F at the Σ3 (112)[1-10] symmetric tilt grain boundary in bcc Mo, one solute atom per 0.73 nm² by RPBE (remark: the same calculation in r2SCAN missed its lab check) → segregation energy at the preferred site with respect to the substitutional position in bulk Mo (negative = exothermic) -0.67 eV